DFT results

bare Ru(0001), surface Ru atom (bonded to 9 Ru, and to P of the adsorbate; 0.1 Å above the adsorbate-free surface's top heavy atom) beside intact adsorbed PH3, coverage 0.99 per nm² / r2SCAN+rVV10 (remark: at best metastable, as a reacted form is lower) / d_min(Ru–Ru): 2.65 Å / maximum bond distance r_max(Ru–Ru): 2.72 Å / d(Ru–P_ads): 2.28 Å